First-principles data

We ran r2SCAN+U on trigonal TcMn$_{2}$F$_{6}$ in P$\bar{3}$1m, trigonal and found that its formation energy from the elements is -2.46 eV/atom.
When rhombohedral GaGeTe in R$\bar{3}$m, rhombohedral is calculated with HSE06, the computed energy band gap is 0.89 eV.